## bare Mo(110) surface, surface Mo atom (bonded to H and 10 Mo, and to Al of the adsorbate; level with the adsorbate-free surface's top heavy atom; one of 3 alike) beside intact adsorbed AlH3(NMe3), 0.89 nm⁻² coverage
r2SCAN on r2SCAN+rVV10 geometries results
remark: at best metastable, as a reacted form is lower
Bader charge of Mo (ground state): 0.00 e
Bader charge of Mo (with the core hole, counting its charge): -0.49 e